## K7TaO6 in R3
DFT-r2SCAN results
lowest zone-center optical phonon frequency (negative if imaginary): 18.50 cm⁻¹
mean electronic dielectric constant ε∞: 3.143
orientationally averaged refractive index in the long-wavelength limit: 1.773
optical birefringence (extraordinary minus ordinary): -0.058

## F in Cmce, 1 GPa
DD-r2SCANH results
calculated energy gap: 12.52 eV

## CuSc4AlTe8 in P-42m
DFT-HSE06 results
formation energy: -0.93 eV atom⁻¹

## MgYAl4 in P-3m1
DFT-HSE06 results
remark: doubtful: it includes the strain energy of another functional's geometry
formation energy: -0.30 eV atom⁻¹

## Fr2Rb2Ag4TeSe3 in Cm
DFT-PBEsol results
vt (polycrystal): 1.609 km s⁻¹
Debye temperature from elastic constants: 168.6 K

## YBiO4 in C2/c
DFT-r2SCAN results
volume: 13.2 A^3/atom

## TaW2N3 in R32
r2SCAN+SOC results
density of states within about 0.2 eV of the Fermi energy: 0.453 states/eV per atom

## Ti2PdCoZn2In2 in P-4m2
PBEsol+SOC results
density of states within about 0.2 eV of the Fermi energy: 0.363 states/eV per atom

## Fr2KYBr6 in Fm-3m
PET-MAD-S 1.6 (machine-learned potential) results
lowest zone-center optical phonon frequency (negative if imaginary): 17.08 cm⁻¹

## Cd2Zn3Al in R-3m
PET-MAD-S 1.6 (machine-learned potential) results
compression modulus: 71 GPa

## Nb3W5 in Cmmm
HISS results
density of states within about 0.2 eV of the Fermi energy: 0.443 states/eV per atom

## SrTaNO2 in I4cm
PBEsol+U results
conduction-band effective mass: 0.51 m0